First-principles data

At the transition-state theory on r²SCAN+rVV10 level, the reaction MoF6 → MoF5* + F* on aminated m-HfO$_{2}$(001) slab carrying bridge-bonded NH$_{2}$ (3.8 nm⁻²) and bridge-bonded OH (3.8 nm⁻²) (supercell area 1.06 nm², p$_{gas}$ = 10 Pa) (remark: this method missed its lab check on sticking probabilities; includes a surface proton's move; other bonds change too; the product can fall back, so it assumes a further step that takes 1 s; the slab has a lower form) shows a common logarithm of the net per-site reaction rate in s⁻¹ at 150 °C, competition from other reactions ignored of 4.2, a common logarithm of the net per-site reaction rate in s⁻¹ at 250 °C, competition from other reactions ignored of 4.2, a common logarithm of the net per-site reaction rate in s⁻¹ at 350 °C, competition from other reactions ignored of 3.6 and a common logarithm of the net per-site reaction rate in s⁻¹ at 450 °C, competition from other reactions ignored of 1.5.
According to optB88-vdW//r²SCAN+rVV10, the reaction C4H3S* + H2 → thiophene + H* at a full inhibitor layer of thiophene (bound by thiophene → C4H3S* + ½ H2; 3.9 per nm²) on clean TiN(100) surface (supercell area of 1.78 nm²) (remark: r2SCAN+rVV10 missed its lab check on layers' densities and losses; other bonds change too) has a ΔE, separated reactants → separated products of 0.85 eV and an E$_{des}$ of the gaseous product of 0.99 eV.